DFT results

orthorhombic Fe-Ga compound Fe9Ga7 (Cmmm) | r2SCAN | elastic shear modulus: 58 GPa | Young's modulus: 153 GPa